{"formula": "NbRhPtPd", "sg": "P4mm, No. 99", "xc": "PET-OMat-S (machine-learned potential)", "bulk modulus [GPa]": 197}